compound, symmetry, case, theory, lattice thermal conductivity [W/(m K)], isotopically pure lattice thermal conductivity [W/(m K)], lattice thermal conductivity in 100 nm grains [W/(m K)], lattice thermal diffusivity [mm²/s], isochoric heat capacity [MJ/(m³ K)], heat capacity weighted anharmonic linewidth percent of frequency
hexagonal Mn₃TiO₈, P6₃mc, absolute temperature 600 K, r2SCAN+U, 9.3, 9.3, 5.9, 2.6, 3.60, 1.9